| formula | symmetry | case | theory | result |
|---|---|---|---|---|
| ScAgAu2Al2 | P-3m1 | 197Au Mössbauer spectrum | r2SCAN | quadrupole splitting (Au) 1.91 mm/s; field gradient Vzz (Au) 18.0 ×10²¹ V/m²; field gradient's asymmetry (Au) 0.00 |
| Ba3EuIr2O9 | C2/c | 193Ir Mössbauer effect | r2SCAN | quadrupole splitting (Ir) 4.61 mm/s; field gradient Vzz (Ir) 29.9 ×10²¹ V/m²; field gradient's asymmetry (Ir) 0.08 |
| La2Au2Zn15 | R-3m | 197Au Mössbauer spectrum | r2SCAN | quadrupole splitting (Au) 0.25 mm/s; field gradient Vzz (Au) 2.37 ×10²¹ V/m²; field gradient's asymmetry (Au) 0.00 |
| cesium hexafluoroaurate(V) | R-3 | 197Au Mössbauer effect | r2SCAN | quadrupole splitting (Au) 0.05 mm/s; field gradient Vzz (Au) 0.49 ×10²¹ V/m²; field gradient's asymmetry (Au) 0.00 |
| RbAcAu2Sb2 | P-3m1 | 197Au Mössbauer spectrum | r2SCAN+rVV10 | quadrupole splitting (Au) 4.25 mm/s; field gradient Vzz (Au) 40.0 ×10²¹ V/m²; field gradient's asymmetry (Au) 0.00 |
| Y2AuAs | Cmcm | 197Au Mössbauer effect | r2SCAN | quadrupole splitting (Au) -4.14 mm/s; field gradient Vzz (Au) -38.7 ×10²¹ V/m²; field gradient's asymmetry (Au) 0.21 |
| Ba2IrPdIn4 | Amm2 | 193Ir Mössbauer effect | r2SCAN | quadrupole splitting (Ir) 3.49 mm/s; field gradient Vzz (Ir) 22.5 ×10²¹ V/m²; field gradient's asymmetry (Ir) 0.18 |
| La2IrAu | R-3m | 193Ir Mössbauer effect | r2SCAN | quadrupole splitting (Ir) -0.61 mm/s; field gradient Vzz (Ir) -3.99 ×10²¹ V/m²; field gradient's asymmetry (Ir) 0.00 |
| Sc12IrIn3 | P4/mmm | 193Ir Mössbauer effect | r2SCAN | quadrupole splitting (Ir) 3.85 mm/s; field gradient Vzz (Ir) 24.9 ×10²¹ V/m²; field gradient's asymmetry (Ir) 0.00 |
| La2IrAgZn | P21/m | 193Ir Mössbauer effect | r2SCAN | quadrupole splitting (Ir) -5.56 mm/s; field gradient Vzz (Ir) -34.4 ×10²¹ V/m²; field gradient's asymmetry (Ir) 0.55 |
| Sc4Ir2Cu | R-3m | 193Ir Mössbauer effect | r2SCAN | quadrupole splitting (Ir) 0.42 mm/s; field gradient Vzz (Ir) 2.75 ×10²¹ V/m²; field gradient's asymmetry (Ir) 0.00 |
| Ba2Pd3AuSb4 | P-4m2 | 197Au Mössbauer effect | r2SCAN+rVV10 | quadrupole splitting (Au) -0.26 mm/s; field gradient Vzz (Au) -2.49 ×10²¹ V/m²; field gradient's asymmetry (Au) 0.00 |